{"formula": "Y3RuAu2", "sg": "P4/mmm", "case": "neutral antisite ruthenium on the gold sublattice, 24-atom simulation cell, with respect to the elemental phases", "xc": "r²SCAN", "remark": "doubtful", "defect formation enthalpy ΔH_f [eV]": 1.17}
{"formula": "VIr6Rh", "sg": "P4/mmm", "xc": "r²SCAN+SOC", "DOS within ~0.4 eV of E_F [states/eV per atom]": 0.880}